Calculations on CsNbO3 (P4mm) with r²SCAN (remark: doubtful: it includes the strain energy of another functional's geometry) yield an energy relative to the Amm2 structure of -80.03 meV/atom.

With PBE+SOC, we obtain for rhombohedral BaTiO3 an energy relative to the Amm2 structure of -0.80 meV/atom.

Calculations on orthorhombic BaSrZr2O6 (No. 65) with GGA-PBE yield an energy relative to the Amm2 structure of -1.34 meV/atom.

Calculations on Pb2SSe (R-3m) with PET-OMat-S (machine-learned potential) (remark: doubtful: it includes the strain energy of another functional's geometry) yield an energy relative to the Amm2 structure of -51.46 meV/atom.

With GGA-PBEsol, we obtain for monoclinic Ba2BiTaO6 (No. 12) an energy relative to the Amm2 structure of -124.7 meV/atom.

Calculations on cubic PbZrO3 (No. 221) with r²SCAN (remark: doubtful: it includes the strain energy of another functional's geometry) yield an energy relative to the Amm2 structure of 47.73 meV/atom.

Calculations on KNbO3 (Amm2) (started as Pm) with GGA-PBE yield an energy relative to the Amm2 structure of 0.00 meV/atom.

With PBE+U, we obtain for Ba2SnTiO6 (Fm-3m) an energy relative to the Amm2 structure of -4.80 meV/atom.

Calculations on rhombohedral Pb2ZrTiO6 (No. 160) with r²SCAN (remark: doubtful: it includes the strain energy of another functional's geometry) yield an energy relative to the Amm2 structure of -5.15 meV/atom.

Calculations on cubic PtCu (No. 221) with r²SCAN (remark: doubtful: it includes the strain energy of another functional's geometry) yield an energy relative to the Amm2 structure of -149.0 meV/atom.

Calculations on rhombohedral Pb2HfTiO6 (No. 160) with GGA-PBE (remark: doubtful: it includes the strain energy of another functional's geometry) yield an energy relative to the Amm2 structure of -0.64 meV/atom.

With LDA+U, we obtain for Sr2ZrTiO6 (I4/m) (remark: doubtful: it includes the strain energy of another functional's geometry) an energy relative to the Amm2 structure of -55.50 meV/atom.

Calculations on KAlZr2O6 (Amm2) (started as Cm) with GGA-PBEsol yield an energy relative to the Amm2 structure of 0.00 meV/atom.

With PET-OMat-S (machine-learned potential), we obtain for tetragonal SrTiO3 (No. 99) an energy relative to the Amm2 structure of 0.73 meV/atom.

With GGA-PBEsol, we obtain for Sr2ZrHfO6 (P4mm) an energy relative to the Amm2 structure of -0.47 meV/atom.

Calculations on cubic NaLaZr2O6 (No. 225) with MACE-MPA-0 (machine-learned potential) yield an energy relative to the Amm2 structure of 108.4 meV/atom.

Calculations on TaW (Pm-3m) with GGA-PBEsol (remark: doubtful: it includes the strain energy of another functional's geometry) yield an energy relative to the Amm2 structure of -26.82 meV/atom.

Calculations on orthorhombic BaPbZr2O6 (No. 65) with GGA-PBEsol (remark: doubtful: it includes the strain energy of another functional's geometry) yield an energy relative to the Amm2 structure of 7.97 meV/atom.

With rigid-ion Morse (force field), we obtain for tetragonal BaCaZr2O6 (No. 123) an energy relative to the Amm2 structure of 3.39 meV/atom.

With GGA-PBEsol, we obtain for K2TaNbO6 (Fm-3m) an energy relative to the Amm2 structure of 1.06 meV/atom.

Calculations on SiSn (P63mc) with GFN1-xTB (tight binding) yield an energy relative to the Amm2 structure of 454.1 meV/atom.

With PBE+rVV10L, we obtain for CuPt-ordered InGaAs2 (No. 160) (remark: doubtful: it includes the strain energy of another functional's geometry) an energy relative to the Amm2 structure of 11.78 meV/atom.

With revPBE, we obtain for KLaHf2O6 (Fm-3m) (remark: doubtful: it includes the strain energy of another functional's geometry) an energy relative to the Amm2 structure of 96.79 meV/atom.